Computed values

Q: What does DFT (r2SCAN) give for Al1 C3 N1 Si3 (P3m1)?
A: The formation energy ΔEcp relative to the most competing phases is 34 meV/atom and the cohesive energy is 6.25 eV/atom.

Q: What does DFT (r2SCAN) give for Hg1 Na1 Sb1 (P6₃mc)?
A: The shear elastic modulus is 21 GPa and the Young's modulus E is 53 GPa.

Task: estimate the BEEF-vdW against the same mixture relaxed again result for LaW2N3 (P4/mmm) (compare: mixture).
Answer: E(compound) − E(competing-phase mixture) in BEEF-vdW 13 meV/atom

Task: estimate the r²SCAN+U result for the (100) surface of Ni4Nb2O9 (Pbcn).
Answer: valence band maximum below the vacuum level 6.00 eV

Q: What does r²SCAN+rVV10 give for Ag1 Au4 Ga1 Zn4 (P4/m)?
A: The formation enthalpy is -0.15 eV/atom.

Q: What does hybrid DFT (HSE06) give for P1 S4 Sc1 (P2₁/c)?
A: The calculated direct band gap is 3.21 eV.

Q: What does DFT (r2SCAN) give for Rh1 Sc2 (P4/mmm)?
A: The density is 5.50 g/cm^3, the cohesive energy is 5.19 eV/atom and the electronic density of states at the Fermi level N(EF) is 0.468 per eV per atom.

Q: What does r²SCAN+rVV10 give for the Mn2 Sn1 Zn1(2 2 1) surface (Cmcm)?
A: The specific surface energy is 1.15 J/m².